Formula; Symmetry; Case; Theory; Remark; Result
N3WY; No. 40; (100) face, 7.5 Å thick; MACE-MPA-0 (machine-learned potential); -; γ_surf 1.17 J/m²
Nb2RuSi2; No. 12; neutral V_Nb, 30-site supercell; HSE06; -; theoretical energy of the lowest unoccupied state relative to the highest occupied state 0.000 eV
PtSe2; No. 166; Bi_Pt, 1/8 substitution; HSE06; doubtful: it includes the strain energy of another functional's geometry; ΔE_sub 1.71 eV
AsBi3S3; No. 11; -; PBEsol; -; E_f -0.25 eV atom⁻¹
alpha-Mg; -; neutral V_Mg, 36-site supercell; r²SCAN; -; electronic density of states near the Fermi level (within about 0.4 eV) 0.368 states/eV per atom
BeH2O2; P212121; P substituting for O (site 2 of 2), 1 in 16; MS-B86bl; doubtful: it includes the strain energy of another functional's geometry; ΔE_sub 5.93 eV
K2PbSSe; No. 11; (010) face, 6.5 Å thick; r²SCAN; -; electron affinity 1.48 eV
GaNaTe2; No. 12; -; r²SCAN; -; "lattice constant a 7.107 angstrom; cell length b 4.104 angstrom; lattice parameter c 7.931 angstrom; mass per unit volume 5.234 g/cm³; avg. NN distance rNN 2.944 angstrom; Na–neighbour distance averaged over the 6 closest atoms 3.234 angstrom"
Ag4IS2Sn2Te5Zn2; No. 1; small pair separation; PBEsol; doubtful; pairwise interaction energy ΔE_int (positive = repulsive) -0.349 eV
AgAu; No. 51; (001) face, 10.0 Å thick; r²SCAN; -; electronic density of states near the Fermi level (within about 0.2 eV) 0.274 states/eV per atom
ordered Sr0.5Ca0.5SnTe2; No. 10; neutral V_Sn (site 1 of 2), 32-atom supercell, referenced to the pure elements; MACE-MPA-0 (machine-learned potential); -; formation energy E_f 0.73 eV
Cu2Sb2SnSr; No. 164; -; BEEF-vdW; -; electronic density of states near the Fermi level (within about 0.4 eV) 0.201 states/eV per atom